Calculated properties

We ran HSE06+D3 on La2GeBr2 [P-3m1, trigonal] ([1-100]–[11-20] shear strain: +3.38%) and found that its theoretical minimum direct band gap is 0.722 eV, its directionally averaged hole effective mass (harmonic mean) is 0.776 m0, its E_strained − E_unstrained is 2.916 meV/atom and its shearing stress (τ) is 0.816 GPa. We ran DFT (r2SCAN) on Si2Te3 (silicon telluride) [P1, triclinic] and found that its formation energy from the elements is 0.21 eV/atom. As measured, Si2Te3 (P-31c) has a formation enthalpy of -0.161 eV/atom (298 K). We ran MACE-MPA-0 (machine-learned potential) on Mo2Fe3Co [P6_3/mmc, hexagonal] and found that its bulk elastic modulus is 202 GPa. We ran mTASK on CdTlN3O6 [R3, rhombohedral] (remark: doubtful) and found that its directionally averaged hole effective mass (harmonic mean) is 1.594 m0. We ran DFT (r2SCAN) on SrFe2Se4 [I4/m, tetragonal] (+2.4% biaxial (001) strain at constant perpendicular cell length) and found that its N(E) within ~0.2 eV of E_F is 0.486 states/eV per atom, its spin polarization near E_F is 84.78 % and its highest spin moment of any atom is 2.846 μB. When ThCr2Si2-type SmCo2P2 (-0.8% uniaxial strain parallel to [001]) is calculated with BEEF-vdW, the N(E) within ~0.2 eV of E_F is 1.595 states/eV per atom, the spin polarization near E_F is 71.53 %, the highest spin moment of any atom is 5.400 μB, the E_strained − E_unstrained is 0.205 meV/atom and the uniaxial stress (+ tensile, − compressive) is -0.450 GPa. When C3H12GaN [R3m] (at 8 GPa) is calculated with HSE06+D3, the ΔV/V_0 is -27.35 %. We ran AM05 on Sr4Ag3Sn [Pmm2, orthorhombic] (under biaxial strain of +1% in the (001) plane) and found that its N(E) within ~0.2 eV of E_F is 0.678 states/eV per atom. We ran revPBE0 on AuCl3 [P21/c] (+2.25% biaxial strain in the (001) plane) and found that its theoretical bandgap is 3.12 eV. We ran vdW-DF on PbCd6S3Se4 [R3m, rhombohedral] and found that its theoretical bandgap is 0.00 eV. When ordered Cd0.2Hg0.6Mg0.2Se [Imm2, orthorhombic] is calculated with DFT-PBEsol, the formation energy from the elements is -0.47 eV/atom. We ran r2SCAN+D3(BJ) on Ne [Fm-3m] (at 4 GPa) (remark: doubtful: two programs disagree under rVV10) and found that its volume per atom is 12.7 A^3/atom. When La2GeCl2 [R-3m] is calculated with r2SCAN+D3(BJ), the formation energy from the elements is -2.00 eV/atom. We ran WC on Ca2Au4GaGe3 [P-4m2, tetragonal] (remark: doubtful: the average over energy may be far from the value at the Fermi level itself, and can even change the other way) and found that its N(E) within ~0.2 eV of E_F is 0.415 states/eV per atom. When ordered Sn0.5Ge0.5O [Pc, monoclinic] (under biaxial strain of +0.5% in the (010) plane) is calculated with r2SCAN+rVV10, the volume per atom is 17.3 A^3/atom. When Ba2Rh2Zn [R-3m, rhombohedral] (under biaxial strain of +1.6% in the (10-10) plane) is calculated with vdW-DF-C09, the N(E) within ~0.2 eV of E_F is 0.951 states/eV per atom. We ran DFT (LDA) on MgAgCl3 [R-3, rhombohedral] (remark: doubtful: it includes the strain energy of another functional's geometry) and found that its formation energy from the elements is -1.43 eV/atom. We ran DFT-PBEsol on Rh7Ag [Fm-3m, cubic] and found that its formation energy from the elements is 0.16 eV/atom. We ran vdW-DF2 on YIrP [P-6m2, hexagonal] and found that its theoretical bandgap is 0.00 eV. When CsRbHg2SbP [P-3m1] is calculated with AM05, the lowest Γ-point phonon frequency excluding acoustic modes (imaginary reported as negative) is 22.79 cm-1. When Ag2HgSiS2Te2 [Aem2, orthorhombic] is calculated with PET-OMat-S (machine-learned potential) (remark: without LO-TO splitting), the highest phonon wavenumber at q = 0 (without LO–TO splitting) is 514 cm-1. We ran DFT-PBEsol on ordered Ge0.75Si0.25 [P2_1/m, monoclinic] (+2% biaxial (001) strain at constant perpendicular cell length) and found that its lowest Γ-point phonon frequency excluding acoustic modes (imaginary reported as negative) is 54.82 cm-1. We ran DFT-PBEsol on Nb2MnAu9 [P4/mmm, tetragonal] and found that its density is 16.26 g/cm^3, its mean nearest-neighbour distance is 2.876 Å, its unit-cell parameter a is 4.119 Å, its c-axis lattice parameter is 12.12 Å and its mean distance between the gold site and the 12 closest atoms is 2.894 Å. When CdI2-type ytterbium(II) iodide [P-3m1, trigonal] is calculated with TM, the electron effective mass is 0.60 m0.